Computed values

hybrid DFT (HSE06) gives N_i–H_i in wurtzite GaN (P6_3mc, no. 186) (charge +1, spin 1/2, about C1 symmetry, nucleus: Ga with 4 N at 1.91 to 1.92 Å, 1.91 Å from the atom with the most spin) (remark: the isotropic part lacks core polarization) a ⁶⁹Ga isotropic hyperfine coupling of -67.5 MHz and an axial hyperfine coupling constant b of ⁶⁹Ga (with A∥ = a + 2b) of -1.83 MHz.